{"formula": "Hf6NbBi2", "sg": "P-62m, no. 189", "xc": "r2SCAN", "quadrupole coupling size (Bi) [MHz]": 16.3, "highest NQR line (Bi) [MHz]": 2.72}